Compound  Case  Functional  Bader charge of the Te atom (as an adatom) [e]  Bader charge of the Te atom (in the top layer) [e]
adsorbate-free GaSb(110)  reaction Te (adatom) + Sb (top layer) → Te (top layer) + Sb (adatom) (incorporation of an adatom), 1.58 nm² cell  r²SCAN+rVV10  -0.41  -0.55